- tetragonal CsRh2P2 [I4/mmm, #139]: r²SCAN+rVV10 mass per unit volume 6.09 g/cm^3, energy above the convex hull of competing phases -129 meV/atom, E_coh 4.77 eV per atom, N(E_F) 0.26 per eV per atom
- tetragonal Hf2Pd [I4/mmm, #139], (001) surface: r²SCAN+rVV10 WF 4.47 eV
- pyrochlore-type Pd2In2O7: r²SCAN+rVV10 atomic volume 11.1 Å³ per atom
- hexagonal TmCuPb [P63mc, #186]: DFT-r2SCAN mass per unit volume 11.29 g/cm^3, energy above the convex hull of competing phases 30 meV/atom, N(E_F) 0.12 per eV per atom
- PbMgI4 [P2/m], (100) surface: r²SCAN+rVV10 VBM depth below vacuum 6.29 eV
- tetragonal BaIn2SiTe6 [I422, #97]: r²SCAN+rVV10 magnetization M 0.00 μ_B/atom
- VON [P4/nmm]: DFT-HSE06 calculated direct gap E_g^dir 0.81 eV
- Ba2ZnCl6 [P21/c]: r²SCAN+rVV10 formation enthalpy -2.47 eV per atom